First-principles data

According to r2SCAN meta-GGA, Hg5 Ta1 in #123 (lattice parameters set to TaAu5 values) has a density of states within about 0.2 eV of the Fermi energy of 0.487 states/eV per atom.
At the AM05 level, Al3 Ni2 in #139 (uniaxial strain ∥ [100]: +2.4%, transverse dimensions constant) shows a density of states within about 0.2 eV of the Fermi energy of 0.273 states/eV per atom.
According to r2SCAN+SOC, O1 Ti1 Y3 in #221 has a density of states within about 0.2 eV of the Fermi energy of 0.828 states/eV per atom, a largest local magnetic moment (spin contribution) of 1.394 μ_B and a largest single-atom μ_orb (magnitude) of 0.025 μ_B.
According to DFT (PBEsol), Hg1 Sb1 Zn1 in #186 (remark: doubtful) has a density of states within about 0.2 eV of the Fermi energy of 0.455 states/eV per atom.